Calculated properties

compound  symmetry  system  observed  method  formation enthalpy [eV per atom]
Hf15 O32 Zr1  P1  -  -  r2SCAN  -3.80
Al9 H2 Rh3 Tm2  Cmcm  no spin  -  r2SCAN  -0.78
Au5 Ta1  C2/m  -  -  r2SCAN  0.02
ilmenite-type LiAsO₃  -  -  -  r2SCAN  -1.72
Ga1 Mo3 N1 Zn2  Fd3̄m  -  -  r2SCAN  -0.21
S1 Se1 Ta1  P3m1  -  -  optB88-vdW  -0.96
Ca7 N2 Tl3  Cmmm  -  -  r2SCAN  -0.76
NbNi  R-3m  -  NbNi (phase not stated): formation enthalpy -45.2 kJ/mol  r2SCAN+rVV10  -0.21
Bi2 O7 Pt2  Fd3̄m  -  -  HSE06  -0.81
Pt1 Se3 Y4  I4/mmm  -  -  optB86b-vdW  -1.68
HfTi2N3  P-3m1  -  -  r2SCAN  -1.90
Mn1 N16 Pt7  R3̄  -  -  r2SCAN  0.29
Ba8 Pt5  Amm2  -  -  r2SCAN  -0.73
Ge1 Li2 O5 V1  P4/nmm  -  -  r2SCAN+rVV10  -2.35